First-principles data

CaSc<sub>2</sub>O<sub>4</sub> (calcium scandate) (Fd-3m), ion: Ca, by: vacancy, directions: 3 by r2SCAN (on a learned potential's structures, which DFT didn't relax again where its forces were small, with any size correction from that potential's own relaxations) → migration barrier for Ca by vacancies in all three directions 0.57 eV